DFT results

CsFe2O3(OH) [P21] | DFT-PBE | magnetic moment per atom 0.75 μ_B/atom
Ba2LuIrO6 [Fm-3m] | DFT-r2SCAN | reaction energy for O2 evolution 4.41 eV per molecule | first-step weight loss due to O2 release 5.4 %
TiCoBe2 [I4/mmm] | DFT-r2SCAN | V/N 10.4 Å³/atom
ordered MnI1.5Cl0.5 [C2] | r2SCAN+U | V/N 39.8 Å³/atom